CaGaTeBr3 (P3m1, #156), temperature: 300, doping: 19 by scattering in proportion to the density of states in r2SCAN with spin-orbit coupling → Seebeck coefficient with 10¹⁹ electrons per cm³ at 300 K, with scattering in proportion to the density of states -176 μV/K, Seebeck coefficient with 10¹⁹ holes per cm³ at 300 K, with scattering in proportion to the density of states 215 μV/K